{"formula": "Q³ α-cristobalite SiO2(101) surface (4.9 SiOH nm⁻²)", "case": "band of the Si-O stretch of OH bonded to La and Si (mixed with the Si-O stretch of OH bonded to Si; one mode per cell) at the reacting site before the step La-O-H* + HfCl4 → La-O-HfCl3* + HCl (earlier: LaCp3 binds at O-H and loses Cp as CpH, then H2O replaces the grafted group's Cp with OH, releasing CpH (twice)), cell area 1.6 nm²", "xc": "rev-vdW-DF2", "remark": "other bonds also changed, which the equation doesn't show", "mean length of the stretching bonds [Å]": 1.659}
{"formula": "a-Si3N4 with NH2 and NH surface densities of 4.3 and 4.3 nm⁻²", "case": "band of the antisymmetric C-H stretch of CH3 bonded to N (the 3rd highest in wavenumber of 3 such; 3 modes per cell) at the reacting site after the step N-H* + Hf(NMe2)4 → N-Hf(NMe2)3* + HNMe2, cell area 1.2 nm²", "xc": "rev-vdW-DF2", "remark": "one small patch, and a learned potential made the glass; the product may have lower forms", "mean length of the stretching bonds [Å]": 1.112}
{"formula": "amorphous InGaZnO4 surface carrying 6.9 × 10¹⁴ OH/cm²", "case": "band of the Ga-O stretch of OH bonded to Ga (mixed with the bend of OH bonded to two Zn; the lower in wavenumber of 2 such; 2 modes per cell) at the reacting site before the step O-H* + AlMe3 → O-AlMe2* + CH4, cell area 1.2 nm²", "xc": "rev-vdW-DF2", "remark": "one small patch, and a learned potential made the glass", "mean length of the stretching bonds [Å]": 1.840}
{"formula": "OH-covered monoclinic HfO2(-111) (2.3 terminal OH nm⁻², 2.3 bridging OH nm⁻²)", "case": "band of the Hf-O stretch of OH bonded to Hf (one mode per cell) at the reacting site before the step O-H* + MoOCl4 → O-MoOCl3* + HCl, cell area 1.3 nm²", "xc": "r²SCAN+rVV10", "remark": "other bonds also changed, which the equation doesn't show", "mean length of the stretching bonds [Å]": 2.037, "Cartesian force constant between the bond's two atoms (along the bond) [eV/Å²]": 12.6}
{"formula": "pristine Ru(0001)", "case": "band of the W-F stretch of F bonded to Ru and W (the higher in wavenumber of 2 such; one mode per cell) at the reacting site after the step WF6 → WF5* + F*, cell area 1.0 nm²", "xc": "rev-vdW-DF2", "remark": "the product may have lower forms", "mean length of the stretching bonds [Å]": 2.038}
{"formula": "bare Mo(110)", "case": "band of the Si-H stretch of SiH bonded to four Mo (one mode per cell) at the reacting site after the step SiH2Cl* → SiH2* + Cl* (earlier: SiH2Cl2 dissociates at its bond to Cl), 1.1 nm² cell", "xc": "PBEsol", "remark": "the product may have lower forms", "mean length of the stretching bonds [Å]": 1.502}
{"formula": "otherwise hydrogen-terminated Si(110) surface", "case": "band of the Ge-H stretch of GeH bonded to Ge and two Si (one mode per cell) at the reacting site after the step PH3(g) → PH2* + H* (at two bonded surface atoms (bare Ge and bare Ge)), cell area 1.3 nm²", "xc": "r²SCAN+rVV10", "remark": "the product may have lower forms", "mean length of the stretching bonds [Å]": 1.541, "Cartesian force constant between the bond's two atoms (along the bond) [eV/Å²]": 14.9}
{"formula": "hydroxylated α-Al2O3(0001) with a bridging OH density of 15.3 nm⁻²", "case": "band of the symmetric Al-O stretch of OH bonded to two Al and Hf (mixed with the symmetric Hf-O stretch of OH bonded to Hf; one mode per cell) at the reacting site before the step O-H* + O-Hf(OH)3* → (O)2Hf(OH)2* + H2O (earlier: HfCl4 binds at O-H and loses Cl as HCl, then H2O replaces the grafted group's Cl with OH, releasing HCl (three times)), cell area 1.4 nm²", "xc": "rev-vdW-DF2", "mean length of the stretching bonds [Å]": 1.890}